interstitial H at the coincidence interface of NiAl(110) with N-terminated wurtzite AlN(000-1), most stable interstitial site, one solute atom per 0.93 nm², matched at 8:11 surface cells, rotated by 12.4°, AlN strained by 3.7% and -2.7% | r²SCAN (remark: not checked against measurements; an idealized interface, with no sites tried inside the AlN) | solute segregation energy from a bulk interstitial position in NiAl (negative for binding): -0.88 eV
interstitial O atom at the asymmetrical (3 -4 0)/(2 -11 10) boundary of a Σ75 (52.2°) bicrystal of CsCl-type NiAl, position 2 in the MLIP stability order of 141 sites (most stable = 1), coverage of 0.81 solute atoms per nm² | RPBE (remark: not checked against measurements; counted from an added atom in the bulk, though it's lower there on a host's site; may depend on the cell's size) | segregation energy from an interstitial site in bulk NiAl (negative if bound): -1.69 eV